| Compound | System | Method | Remark | Average of the three principal values of the ¹⁹⁵Pt hyperfine tensor [MHz] |
|---|---|---|---|---|
| baddeleyite (O2Zr) | Pt_{Zr} defect, charge +2, spin 1, about C1 symmetry, nucleus: Pt with 6 O at 1.93 to 1.98 Å, part of the defect, 1.96 Å from the atom with the most spin | PBEsol on HSE06 geometries | transition-metal guests' couplings missed their lab check; a lower, rearranged state exists; much of the isotropic part may be the PAW potential's error; the orbital term is left out, and may be large | -492 |